Calculated properties

formula & case & theory & remark & result \\
\hline
F/NH-terminated a-Si3N4 (4.3 F/nm², 4.3 NH/nm²) & etch step (*N)3SiF + H(g) → (*N)2SiF• + *NH (H• breaking the Si-N back bond, from the N side), initial-state d(Si–F) = 1.58 Å, d(Si–N) = 1.73, 1.77, 1.80 Å, broken bond 1.73 Å, 1.16 nm² surface cell & r2SCAN+rVV10 & one patch of a glass that a learned potential made; one site of one small amorphous model; the saddle covers only a later part of the step; the surface is metastable, as it has a lower form & N-H distance at the transition state (a bond that the reaction forms) 1.02 Å; scissile Si–N bond length in the transition structure 2.83 Å \\
single B atom inserted into amorphous Ru50Ta50 & in one cell, at the most stable site, with nearby atoms Ru 2.09, Ru 2.12, Ru 2.13, Ta 2.36, Ru 2.44, Ta 2.47, Ta 2.54, Ta 2.81 Å away & r2SCAN & a learned potential made the glass & Bader charge on B -0.55 e; approximate partial volume of B 4.2 Å^3; largest displacement of any host atom (here Ta) 0.28 Å \\